Computed values

[transition-state theory on ωB97M-V//r2SCAN+rVV10 (no better than guessing on published processes)] amorphous Si3N4 with 4.3 NH2 and 4.3 NH per nm² versus amorphous SiO2 with 4.1 OH per nm², initial uptake of dicarbonyl(cyclopentadienyl)(ethyl)ruthenium with no inhibitor, precursor at 10 Pa (remark: r2SCAN+rVV10 missed its lab check on sticking probabilities; first steps on ideal surfaces, not a film's selectivity; one patch of a glass that a learned potential made; the slab has a lower form; this approach missed its lab check on selectivity; uptake on SiO2 is rough): log10 of the uptake rate ratio of Si3N4 to SiO2 at 150 °C = -7.1, log10 of the uptake rate ratio of Si3N4 to SiO2 at 250 °C = -6.8